Compound & Symmetry & Theory & Volume [Å³ per atom] \\
\hline
AgAuInPd & F-43m & LDA & 17 \\